Computed values

According to PET-OMat-S (machine-learned potential), tetragonal Nb₇Ru in I4/mmm has a Voigt–Reuss–Hill shear modulus of 38.89 GPa, a polycrystalline Young's modulus (Hill) of 109.2 GPa, an elastic constant C11 of 237.2 GPa, an elastic constant C12 of 189.3 GPa, an elastic constant C13 of 141.7 GPa and an elastic constant C33 of 279.8 GPa.
According to GFN1-xTB (tight binding), RhCu7 in Fm-3m has a Voigt–Reuss–Hill shear modulus of 24.69 GPa, a polycrystalline Young's modulus (Hill) of 67.68 GPa, an elastic constant C11 of 105.9 GPa, an elastic constant C12 of 77.62 GPa, an elastic constant C44 of 35.88 GPa and a VRH Poisson's ratio of 0.370.
At the PET-OMat-S (machine-learned potential) level, rhombohedral MgMnRu₂ in R3̄m shows a Voigt–Reuss–Hill shear modulus of 70.11 GPa, a polycrystalline Young's modulus (Hill) of 186.3 GPa, a maximum phonon frequency at Γ (simulation cell) of 358.5 cm^-1, a VRH Poisson's ratio of 0.329, a polycrystalline P-wave velocity of 5.701 km/s and a speed of sound (shear waves, polycrystal) of 2.879 km/s.
According to PET-OMat-S (machine-learned potential), trigonal CuNi₂InSb in P3m1 has a Voigt–Reuss–Hill shear modulus of 44.98 GPa, a polycrystalline Young's modulus (Hill) of 118.9 GPa, an elastic constant C11 of 180.0 GPa, an elastic constant C12 of 104.9 GPa, an elastic constant C13 of 62.32 GPa and an elastic constant C33 of 186.0 GPa.
According to PET-OMat-S (machine-learned potential), tetragonal CoNi₅Al in I4mm has a Voigt–Reuss–Hill shear modulus of 86.52 GPa, a polycrystalline Young's modulus (Hill) of 224.8 GPa, an elastic constant C11 of 306.1 GPa, an elastic constant C12 of 90.30 GPa, an elastic constant C13 of 160.9 GPa and an elastic constant C33 of 241.5 GPa.
According to PET-OMat-S (machine-learned potential), tetragonal ZnGa₂GeN₄ in I4̄2m has a Voigt–Reuss–Hill shear modulus of 101.5 GPa, a polycrystalline Young's modulus (Hill) of 252.0 GPa, an elastic constant C11 of 247.1 GPa, an elastic constant C12 of 118.7 GPa, an elastic constant C13 of 122.2 GPa and an elastic constant C33 of 244.6 GPa.
At the DFT-r2SCAN level, rhombohedral ordered AuAl₀.₅Ga₀.₅O₂ in R3̄m shows a Voigt–Reuss–Hill shear modulus of 68.02 GPa, a polycrystalline Young's modulus (Hill) of 182.0 GPa, an elastic constant C11 of 294.6 GPa, an elastic constant C12 of 105.4 GPa and an elastic constant C13 of 108.1 GPa.
At the MACE-MPA-0+D3(BJ) (machine-learned potential) level, monoclinic ordered BaCaHgAs₀.₅P₀.₅Bi in Cm shows a Voigt–Reuss–Hill shear modulus of 20.78 GPa, a polycrystalline Young's modulus (Hill) of 53.42 GPa, a VRH Poisson's ratio of 0.285, a polycrystalline P-wave velocity of 3.133 km/s, a speed of sound (shear waves, polycrystal) of 1.717 km/s and a θ_D from the mean sound velocity of 183.1 K.